DFT results

According to rev-vdW-DF2, the reaction W(cyclo[CCHCHCHCHCH])* → W* + cyclo[CCHCHCHCHCH]* on Si-terminated tetragonal WSi2(112) precovered with 14.5 Si per nm² (lateral cell area: 1.24 nm²) (remark: this method missed its lab check on clean surfaces' barriers; the surface itself rearranges; the layer rearranges into a higher form than its reference, and a lower one may exist; the search may have missed a lower arrangement of the layer) has an Ea from the adsorbed reactant of 0.97 eV.
According to rev-vdW-DF2, the formation of CHOH* and O* from HCOOH* on the Mo(110) slab with EtCp preadsorbed at a surface density of 2.3 nm⁻² (lateral cell area: 1.75 nm²) (remark: this method missed its lab check on clean surfaces' barriers) has an Ea from the adsorbed reactant of 0.63 eV and an Ea of the reverse step, with the products adsorbed apart as the reference of 1.77 eV.
According to r2SCAN+rVV10//rev-vdW-DF2, CH2CCH(a) → CHCCH(a) + H(a) on HfN(100)-Hf/N (remark: the same calculation in rev-vdW-DF2 missed its lab check) has an Ea from the adsorbed reactant of 1.17 eV.
At the rev-vdW-DF2 level, the step Ru(acac)2(CO)2* → Ru(CH3C(O)CHC(CH2)O)(acac)(CO)2* + H* on an Ru(0001) slab carrying 3.8 preadsorbed NH per nm² (1.59 nm² cell, acac: acetylacetonate) (remark: this method missed its lab check on clean surfaces' barriers) shows an Ea from the adsorbed reactant of 0.18 eV and an ETS(covered) − ETS(clean), both relative to the gas phase of 0.70 eV.
At the RPBE//rev-vdW-DF2 level, the reaction Rh(C2H4)2(Cp)* → Rh(C2H4)2* + (Cp)* on Rh(211) precovered with 1.7 (Cp) per nm² (1.78 nm² cell) (remark: the layer rearranges into a higher form than its reference, and a lower one may exist; an adsorbate's ring lies on the surface, and has nearly left its metal; an adsorbed state may be short-lived; the saddle has no imaginary mode on a rigid slab; the search may have missed a lower arrangement of the layer; the saddle is mainly another motion than the bond's breaking; the reactant is unbound in this method, so this means little; the top lies below the separated reactants or products) shows an Ea from the adsorbed reactant of -0.18 eV.
At the r2SCAN+rVV10//rev-vdW-DF2 level, the reaction SiF2* → SiF* + F* on Si-terminated HfSi(210) (axes b < c < a) (remark: the same calculation in rev-vdW-DF2 missed its lab check) shows an Ea from the adsorbed reactant of 0.32 eV and a transition-state energy relative to the gas-phase reactant of -1.91 eV.
According to optB88-vdW//rev-vdW-DF2, *CHNH → *HCN + *H on NiAl(100) (Al-terminated) (remark: the same calculation in rev-vdW-DF2 missed its lab check) has an Ea from the adsorbed reactant of 2.05 eV.
At the r2SCAN+rVV10//rev-vdW-DF2 level, the reaction AlH3(N(CH3)3)* → AlH2(N(CH3)3)* + H* on Ir(111) precovered with 6.8 Cl per nm² (lateral cell area: 1.03 nm²) (remark: the same calculation in rev-vdW-DF2 missed its lab check on clean surfaces' barriers; an adsorbed state may be short-lived; it may split as it lands; the saddle has no imaginary mode on a rigid slab) shows an Ea from the adsorbed reactant of 0.26 eV.
At the RPBE//rev-vdW-DF2 level, the reaction CH3C(CH3)N* → CH3C(CH2)N* + H* on Ni/Si-terminated NiSi(010) (axes b < a < c) shows an Ea from the adsorbed reactant of 0.99 eV.
At the r2SCAN+rVV10//rev-vdW-DF2 level, the reaction C6H6* → cyclo[CCHCHCHCHCH]* + H* on Pt(111) (remark: the same calculation in rev-vdW-DF2 missed its lab check) shows an Ea from the adsorbed reactant of 1.50 eV and a transition-state energy relative to the gas-phase reactant of -1.08 eV.
At the rev-vdW-DF2 level, C2H6(ads) → 2 CH3(ads) on Ni2Al3(10-11) with Al termination (remark: this method missed its lab check) shows an Ea from the adsorbed reactant of 2.23 eV and a transition-state energy relative to the gas-phase reactant of 2.01 eV.
At the RPBE//rev-vdW-DF2 level, the reaction Ti(N(CH3)2)3(Cp)* → Ti(cyclo[CCHCHCHCH])(N(CH3)2)3* + H* on Si-terminated C54-TiSi2(111) precovered with 8.8 Si per nm² (lateral cell area: 1.82 nm²) (remark: the search may have missed a lower arrangement of the layer; the barrier may be too low, as DFT didn't follow the whole path; the reactant is unbound in this method, so this means little) shows an Ea from the adsorbed reactant of 1.46 eV.